With HSE06 hybrid DFT, we obtain for a neutral sulfur-site vacancy (next to 1 Ag, 1 Sc and 2 Zr) in ScAgZrS4 in Imma (28-atom cell) a theoretical maximum bandgap in the neighbourhood of the Fermi energy of 1.412 eV and a theoretical energy separation between the highest filled and lowest empty states of 1.412 eV.
Calculations on Si substituting for P (next to 3 P) in P2Se in P21/m (1 in 16) with HSE06+D3(BJ) yield a theoretical maximum bandgap in the neighbourhood of the Fermi energy of 0.416 eV and a theoretical energy separation between the highest filled and lowest empty states of 0.000 eV.
With HSE06 hybrid DFT, we obtain for Pb4GeTe5 in C2/m a theoretical maximum bandgap in the neighbourhood of the Fermi energy of 1.046 eV and a theoretical energy separation between the highest filled and lowest empty states of 1.046 eV.
Calculations on a neutral carbon-site vacancy (site 1 of 4) in TiSi5C6 in R3 (48-atom cell) with r2SCAN meta-GGA yield a theoretical maximum bandgap in the neighbourhood of the Fermi energy of 0.943 eV and a theoretical energy separation between the highest filled and lowest empty states of 0.585 eV.